Simulation summary

WIr3Co2 [C2/m, no. 12], (1 1 0) slab, 5.1 Å slab
functional: HSE06
remark: doubtful: it includes the strain energy of another functional's geometry
surface energy: 2.8 J m⁻²

YPd2Sn, (110)-oriented slab, ca. 7 Å thick, outermost palladium exchanged for nickel
functional: PBEsol
calculated energy band gap: 0.0 eV